First-principles data

compound	case	method	remark	intrinsic coercive field from the path's steepest slope (forward) [MV/cm]	intrinsic coercive field from the path's steepest slope (backward) [MV/cm]
polar o-HfO₂ with 6.25% of the cations replaced by Ca and 3.12% of the O sites left vacant as compensation	(001) film at -2% biaxial strain, one quasi-random Hf30Ca2O62 cell, uniform polarization reversal through the tetragonal structure	r2SCAN+rVV10	this method missed its lab check; real films switch at far lower fields	12.0	4.3
polar orthorhombic (Pca21) ZrO₂ with N on 3.12% of the anion sites and compensating vacancies on 1.56% of the O sites	(001) film at 0% biaxial strain, Zr32O61N2 cell, uniform polarization reversal with oxygen crossing the cation planes, through Pbcm	r2SCAN	the same calculation in r2SCAN+rVV10 missed its lab check; real films switch at far lower fields	16.2	15.3
polar o-ZrO₂ with 6.25% of the cations replaced by La and 1.56% of the O sites left vacant as compensation	(111) film at -1% biaxial strain, one quasi-random Zr30La2O63 cell, uniform polarization reversal with the polar and spacer layers swapping roles	PBEsol	the same calculation in r2SCAN+rVV10 missed its lab check; real films switch at far lower fields	5.6	2.8
polar o-HfO₂ with 6.25% of the cations replaced by Nd and 1.56% of the O sites left vacant as compensation	(001) film at 0% biaxial strain, one quasi-random Hf30Nd2O63 cell, uniform polarization reversal through the tetragonal structure	PBEsol	the same calculation in r2SCAN+rVV10 missed its lab check; the tetragonal structure is distorted; real films switch at far lower fields	16.5	12.0
wurtzite GaN alloyed with Be and Si at 12.5% and 12.5% of the cation sites, respectively	stress-free, one quasi-random Ga36Be6Si6N48 cell, uniform polarization reversal through the layered hexagonal structure	LDA	the same calculation in r2SCAN+rVV10 missed its lab check; real films switch at far lower fields	38.6	38.8
polar o-Hf₀.₇₅Zr₀.₂₅O₂ with 3.12% of the cations replaced by Sr and 1.56% of the O sites left vacant as compensation	stress-free, one quasi-random Hf23Zr8SrO63 cell, uniform polarization reversal with the polar and spacer layers swapping roles	r2SCAN+rVV10	this method missed its lab check; another path to the same state is lower; real films switch at far lower fields	16.7	15.0
polar orthorhombic (Pca21) HfO2 with Ce on 12.5% of the cation sites	(111) film at +2% biaxial strain, one quasi-random Hf28Ce4O64 cell, uniform polarization reversal with the polar and spacer layers swapping roles	r2SCAN	the same calculation in r2SCAN+rVV10 missed its lab check; another path to the same state is lower; real films switch at far lower fields	9.1	8.5
polar o-Hf₀.₇₅Zr₀.₂₅O₂ with 12.5% of the cations replaced by Gd and 3.12% of the O sites left vacant as compensation	stress-free, one quasi-random Hf21Zr7Gd4O62 cell, uniform polarization reversal with oxygen crossing the cation planes, through Pbcm	PBEsol	the same calculation in r2SCAN+rVV10 missed its lab check; real films switch at far lower fields	21.8	29.2
polar orthorhombic (Pca21) HfO₂ with Y on 3.12% of the cation sites and V on 3.12% of the cation sites	stress-free, one quasi-random Hf30YVO64 cell, uniform polarization reversal through the tetragonal structure	LDA	the same calculation in r2SCAN+rVV10 missed its lab check; the tetragonal structure is distorted; real films switch at far lower fields	17.5	15.3
polar o-Hf₀.₅Zr₀.₅O₂ with 6.25% of the cations replaced by Er and 1.56% of the O sites left vacant as compensation	(001) film at -2% biaxial strain, one quasi-random Hf15Zr15Er2O63 cell, uniform polarization reversal with oxygen crossing the cation planes, through Pbcm	LDA	the same calculation in r2SCAN+rVV10 missed its lab check; real films switch at far lower fields	19.9	18.5
polar o-HfO₂ with 6.25% of the cations replaced by Mg and 3.12% of the O sites left vacant as compensation	(111) film at 0% biaxial strain, one quasi-random Hf30Mg2O62 cell, uniform polarization reversal through the tetragonal structure	PBEsol	the same calculation in r2SCAN+rVV10 missed its lab check; the tetragonal structure is distorted; real films switch at far lower fields	14.3	12.0
wurtzite Al0.67Sc0.33N with Y on 16.7% of the cation sites	(0001) film at -3% biaxial strain, one quasi-random Al24Sc16Y8N48 cell, uniform polarization reversal through the layered hexagonal structure	r2SCAN	the same calculation in r2SCAN+rVV10 missed its lab check; real films switch at far lower fields	42.8	42.3